Simulation summary

r²SCAN gives Au1 Sn1 (I4/mmm, no. 139) a colour CIELAB (L*) of 92, a colour CIELAB (a*) of 0.00, a colour CIELAB (b*) of -2 and a colour CIELAB (C*) of 2.